{"formula": "Rb (rubidium)", "sg": "I4/mmm", "case": "(001) surface, 10.7 Å film", "xc": "WC", "surface energy σ [J/m²]": 0.23}
{"formula": "Ag3Au8Ga2", "sg": "Cmmm", "case": "(110) surface, 20.9 Å film", "xc": "PET-OMat-S (machine-learned potential)", "surface energy σ [J/m²]": 0.67}
{"formula": "Ca2HfIr3", "sg": "P6_3/mmc", "case": "(10-10) surface, 4.9 Å film", "xc": "vdW-DF-C09", "remark": "doubtful: it includes the strain energy of another functional's geometry", "surface energy σ [J/m²]": 1.84}
{"formula": "Ag2Ga2MgSr", "sg": "P-3m1", "case": "(10-10) surface, 11.6 Å film", "xc": "DFT (r2SCAN)", "surface energy σ [J/m²]": 1.07}
{"formula": "GaMgSc", "sg": "Pnma", "case": "(001) surface, 8.3 Å film", "xc": "PET-OMAD-S (machine-learned potential)", "surface energy σ [J/m²]": 1.27}
{"formula": "Au2Sn", "sg": "I4/mmm", "case": "(101) surface, 6.8 Å film", "xc": "r2SCAN+SOC", "remark": "doubtful: it includes the strain energy of another functional's geometry", "surface energy σ [J/m²]": 0.39}
{"formula": "Ag3BaSb2", "sg": "C2/m", "case": "(110) surface, 4.4 Å film", "xc": "r2SCAN+SOC", "remark": "doubtful: it includes the strain energy of another functional's geometry", "surface energy σ [J/m²]": 0.59}
{"formula": "CaFe2PSi", "sg": "I4mm", "case": "(100) surface, 7.7 Å film", "xc": "hybrid DFT (HSE06)", "remark": "doubtful: it includes the strain energy of another functional's geometry", "surface energy σ [J/m²]": 0.31}
{"formula": "Al2Co3Cu", "sg": "P4mm", "case": "(110) surface, 3.9 Å film", "xc": "DFT (r2SCAN)", "surface energy σ [J/m²]": 1.72}
{"formula": "TaCuZn2", "sg": "P4/mmm", "case": "(110) surface, 3.9 Å film", "xc": "DFT (r2SCAN)", "surface energy σ [J/m²]": 1.76}
{"formula": "Ca2GeS4", "sg": "Fddd", "case": "(010) surface, 12.1 Å film", "xc": "HISS+SOC", "remark": "doubtful: it includes the strain energy of another functional's geometry", "surface energy σ [J/m²]": 0.63}
{"formula": "GeLaPRu2", "sg": "I4mm", "case": "(100) surface, 4.1 Å film", "xc": "SG4", "remark": "doubtful: it includes the strain energy of another functional's geometry", "surface energy σ [J/m²]": 1.96}
{"formula": "Mg3Pb4Se7", "sg": "C2/m", "case": "(110) surface, 8.0 Å film", "xc": "hybrid DFT (HSE06)", "surface energy σ [J/m²]": 0.26}
{"formula": "fergusonite dysprosium niobate", "case": "(010) surface, 5.5 Å film", "xc": "DFT-PBEsol", "surface energy σ [J/m²]": 1.28}
{"formula": "RbI3 (rubidium triiodide)", "sg": "Pnma", "case": "(001) surface, 14.7 Å film", "xc": "mBEEF", "remark": "doubtful: it includes the strain energy of another functional's geometry", "surface energy σ [J/m²]": 0.09}
{"formula": "AgBaF5", "sg": "P-1", "case": "(010) surface, 13.5 Å film", "xc": "DFT-PBEsol", "surface energy σ [J/m²]": 0.36}
{"formula": "Au2Y", "sg": "I4/mmm", "case": "(001) surface, 8.9 Å film", "xc": "DFT-PBEsol", "surface energy σ [J/m²]": 1.48}
{"formula": "Ag4Al3", "sg": "R3m", "case": "(11-20) surface, 5.8 Å film", "xc": "PET-OMAD-S (machine-learned potential)", "surface energy σ [J/m²]": 1.10}
{"formula": "CsZnBr3", "sg": "C2/m", "case": "(001) surface, 11.6 Å film", "xc": "SevenNet-l3i5 (machine-learned potential)", "surface energy σ [J/m²]": 0.03}
{"formula": "PdAg2", "sg": "Pnma", "case": "(001) surface, 4.5 Å film", "xc": "EAM (force field)", "surface energy σ [J/m²]": 1.13}
{"formula": "FeRuTi6", "sg": "I4/mmm", "case": "(100) surface, 4.2 Å film", "xc": "PET-OMat-S (machine-learned potential)", "surface energy σ [J/m²]": 1.60}
{"formula": "CoFe6Pd5", "sg": "Immm", "case": "(001) surface, 11.2 Å film", "xc": "DFT-PBEsol", "surface energy σ [J/m²]": 2.06}
{"formula": "MnRu3V2", "sg": "P4/mmm", "case": "(110) surface, 8.5 Å film", "xc": "DFT (r2SCAN)", "remark": "not the ground state; doubtful", "surface energy σ [J/m²]": 2.66}
{"formula": "CaAg2Ga2", "sg": "P4/nmm", "case": "(100) surface, 4.3 Å film", "xc": "DFT (r2SCAN)", "remark": "doubtful: it includes the strain energy of another functional's geometry", "surface energy σ [J/m²]": 0.90}